Simulation summary

With r²SCAN, we obtain for a neutral vacancy on the Ru sublattice (site 3 of 3) in Ru<sub>5</sub>CoAl<sub>6</sub> (P4/mmm) (supercell size: 24 atoms) a mean outward shift of the defect site's first shell of neighbours of 0.000 Å and a largest shift of a host atom of 0.042 Å.